{"compound": "La2VPt3Si4", "space_group": "P-4m2", "system": "Zn substituting for Si (site 2 of 3), 1 in 16", "method": "DFT (PBEsol)", "substitution energy [eV]": 0.8}
{"compound": "zinc-blende GaP", "space_group": "F-43m", "system": "Ru substituting for Ga, 1 in 27", "method": "PET-OMat-S (machine-learned potential)", "substitution energy [eV]": 1.9}
{"compound": "Al3B2Fe4", "space_group": "P4/mmm", "system": "Sn_Al (next to 2 Al, 4 B and 8 Fe), 1/12 substitution", "method": "OFR2", "remark": "doubtful: it includes the strain energy of another functional's geometry", "substitution energy [eV]": 3.3}
{"compound": "Hf6In2S", "space_group": "Fm-3m", "system": "Sn_In, 1/8 substitution", "method": "DFT (r2SCAN)", "remark": "doubtful", "substitution energy [eV]": 0.1}